Formula & Space group & Method & Remark & Result \\
\hline
SnGe₄Si & Imm2 & DFT (PBEsol) & doubtful & Voigt–Reuss–Hill shear modulus 40.73 GPa; Hill-averaged Young's modulus 101.0 GPa; νH 0.240; HV (empirical estimate) 6.151 GPa; longitudinal sound velocity vl (polycrystalline) 4.883 km/s; polycrystalline transverse sound velocity 2.856 km/s \\
InGaAlP3 & Cm & SevenNet-0+D3(BJ) (machine-learned potential) & - & Voigt–Reuss–Hill shear modulus 29.51 GPa; Hill-averaged Young's modulus 78.95 GPa; νH 0.337; HV (empirical estimate) 4.457 GPa; longitudinal sound velocity vl (polycrystalline) 5.578 km/s; polycrystalline transverse sound velocity 2.763 km/s \\
CdAl₃Mg₃ & Cm & PET-OMat-S (machine-learned potential) & - & Voigt–Reuss–Hill shear modulus 17.83 GPa; Hill-averaged Young's modulus 47.52 GPa; maximum phonon frequency at Γ (simulation cell) 284.9 1/cm \\
TiMg₂SiO₆ & R3 & DFT (PBEsol) & - & Voigt–Reuss–Hill shear modulus 118.8 GPa; Hill-averaged Young's modulus 299.0 GPa; maximum phonon frequency at Γ (simulation cell) 805.5 1/cm; E_mix (ref. MgSiO₃ and MgTiO₃, both R3c) -4.378 meV/atom; νH 0.258; longitudinal sound velocity vl (polycrystalline) 9.618 km/s \\
SnSiGe₂O₈ & C2 & MACE-MPA-0 (machine-learned potential) & - & Voigt–Reuss–Hill shear modulus 22.22 GPa; Hill-averaged Young's modulus 45.81 GPa; maximum phonon frequency at Γ (simulation cell) 988.2 1/cm; νH 0.031; longitudinal sound velocity vl (polycrystalline) 3.655 km/s; polycrystalline transverse sound velocity 2.543 km/s \\
AsVO₄ & Cmcm & SevenNet-0 (machine-learned potential) & - & Voigt–Reuss–Hill shear modulus 36.80 GPa; Hill-averaged Young's modulus 95.38 GPa; maximum phonon frequency at Γ (simulation cell) 786.1 1/cm \\
Mo₂WS₃Se₃ & Cm & MACE-MPA-0+D3(BJ) (machine-learned potential) & - & Voigt–Reuss–Hill shear modulus 43.79 GPa; Hill-averaged Young's modulus 108.9 GPa; νH 0.243 \\
ordered TaW₁.₅Mo₀.₅ & Cmm2 & EAM (force field) & - & Voigt–Reuss–Hill shear modulus 112.8 GPa; Hill-averaged Young's modulus 295.4 GPa; νH 0.310; longitudinal sound velocity vl (polycrystalline) 4.908 km/s; polycrystalline transverse sound velocity 2.577 km/s; elastic-constant Debye temperature TD 337.4 K \\
ordered Hf₀.₅Ti₀.₅Si₂ & Amm2 & PET-MAD-S 1.6 (machine-learned potential) & - & Voigt–Reuss–Hill shear modulus 97.05 GPa; Hill-averaged Young's modulus 233.3 GPa \\
Bi₃Th₅ & P6₃/mcm & PET-OMat-S (machine-learned potential) & doubtful: the cell is unstable against strain in DFT & Voigt–Reuss–Hill shear modulus 26.81 GPa; Hill-averaged Young's modulus 71.55 GPa; elastic stiffness constant C11 116.7 GPa; elastic stiffness constant C12 69.91 GPa; elastic stiffness constant C13 31.82 GPa; elastic stiffness constant C33 147.2 GPa \\
NbTaScYO₈ & P2 & SevenNet-0+D3(BJ) (machine-learned potential) & - & Voigt–Reuss–Hill shear modulus 46.24 GPa; Hill-averaged Young's modulus 123.2 GPa; maximum phonon frequency at Γ (simulation cell) 790.9 1/cm; E_mix (ref. YScTa₂O₈ and YScNb₂O₈, both P2) 0.659 meV/atom; νH 0.332; longitudinal sound velocity vl (polycrystalline) 5.532 km/s \\
TaLaMg₂O₆ & R3̄ & DFT (PBEsol) & - & Voigt–Reuss–Hill shear modulus 79.14 GPa; Hill-averaged Young's modulus 203.4 GPa; elastic stiffness constant C11 275.1 GPa; elastic stiffness constant C12 113.9 GPa; elastic stiffness constant C13 93.48 GPa \\
ordered In₀.₂Ga₀.₈As & I4̄ & DFT (PBEsol) & - & Voigt–Reuss–Hill shear modulus 38.09 GPa; Hill-averaged Young's modulus 96.22 GPa; elastic stiffness constant C11 110.7 GPa; elastic stiffness constant C12 41.91 GPa; elastic stiffness constant C13 50.18 GPa \\
Al₂Mo₃Nb₃C₄ & P3̄m1 & MACE-MPA-0 (machine-learned potential) & - & Voigt–Reuss–Hill shear modulus 103.0 GPa; Hill-averaged Young's modulus 260.9 GPa; elastic stiffness constant C11 328.9 GPa; elastic stiffness constant C12 124.7 GPa; elastic stiffness constant C13 124.8 GPa; elastic stiffness constant C33 274.5 GPa \\
Si₃As₃N & P6₃/m & DFT (PBEsol) & - & Voigt–Reuss–Hill shear modulus 32.24 GPa; Hill-averaged Young's modulus 84.12 GPa; elastic stiffness constant C11 110.2 GPa; elastic stiffness constant C12 48.34 GPa; elastic stiffness constant C13 53.49 GPa \\
ordered CdTe₀.₂₅Se₀.₇₅ & P4̄3m & MACE-MPA-0 (machine-learned potential) & - & Voigt–Reuss–Hill shear modulus 13.22 GPa; Hill-averaged Young's modulus 35.51 GPa; E_mix (ref. CdTe and CdSe, both F4̄3m) 14.61 meV/atom; νH 0.343; longitudinal sound velocity vl (polycrystalline) 3.225 km/s; polycrystalline transverse sound velocity 1.577 km/s \\